DFT results

ZrTi4Te8 (No. 166) / r²SCAN+rVV10 (remark: metallic, and in good metals electrons carry most of the heat) / bulk/shear modulus ratio: 1.47 / P-wave velocity VP: 3.88 km/s / transverse elastic wave velocity vt: 2.32 km/s / average elastic wave velocity vm: 2.57 km/s / Debye temperature θD: 254 K / minimal lattice thermal conductivity (k_min): 0.53 W/m-K
Sc4AgInGa2 (R-3m) / DFT-r2SCAN (remark: metallic, and in good metals electrons carry most of the heat) / bulk/shear modulus ratio: 2.53 / P-wave velocity VP: 4.72 km/s / transverse elastic wave velocity vt: 2.40 km/s / average elastic wave velocity vm: 2.69 km/s / Debye temperature θD: 295 K / minimal lattice thermal conductivity (k_min): 0.72 W/m-K
LaPd2As2 (No. 129) / DFT-r2SCAN (remark: metallic, and in good metals electrons carry most of the heat) / bulk/shear modulus ratio: 3.03 / P-wave velocity VP: 4.47 km/s / transverse elastic wave velocity vt: 2.14 km/s / average elastic wave velocity vm: 2.40 km/s / Debye temperature θD: 265 K / minimal lattice thermal conductivity (k_min): 0.67 W/m-K [measured: LaPd2As2 (ThCr2Si2 type, collapsed tetragonal, I4/mmm): Debye temperature = 261 K (calorimetric)]
SrNiGeSi2 (No. 107) / DFT-r2SCAN (remark: metallic, and in good metals electrons carry most of the heat) / bulk/shear modulus ratio: 1.59 / P-wave velocity VP: 5.67 km/s / transverse elastic wave velocity vt: 3.32 km/s / average elastic wave velocity vm: 3.68 km/s / Debye temperature θD: 420 K / minimal lattice thermal conductivity (k_min): 1.0 W/m-K
Ba5CaTe6 (C2/m) / r²SCAN+rVV10 / bulk/shear modulus ratio: 1.73 / P-wave velocity VP: 3.44 km/s / transverse elastic wave velocity vt: 1.96 km/s / average elastic wave velocity vm: 2.18 km/s / Debye temperature θD: 188 K / minimal lattice thermal conductivity (k_min): 0.34 W/m-K
C16H18S2 (No. 2) / r²SCAN+rVV10 / bulk/shear modulus ratio: 2.08 / P-wave velocity VP: 3.80 km/s / transverse elastic wave velocity vt: 2.06 km/s / average elastic wave velocity vm: 2.29 km/s / Debye temperature θD: 326 K / minimal lattice thermal conductivity (k_min): 1.0 W/m-K
SrCoP2O7 (P21/c) / r²SCAN+U / bulk/shear modulus ratio: 1.78 / P-wave velocity VP: 5.74 km/s / transverse elastic wave velocity vt: 3.25 km/s / average elastic wave velocity vm: 3.61 km/s / Debye temperature θD: 461 K / minimal lattice thermal conductivity (k_min): 1.3 W/m-K
LiSmGe (No. 189) / DFT-r2SCAN (remark: metallic, and in good metals electrons carry most of the heat) / bulk/shear modulus ratio: 1.33 / P-wave velocity VP: 4.55 km/s / transverse elastic wave velocity vt: 2.79 km/s / average elastic wave velocity vm: 3.08 km/s / Debye temperature θD: 329 K / minimal lattice thermal conductivity (k_min): 0.73 W/m-K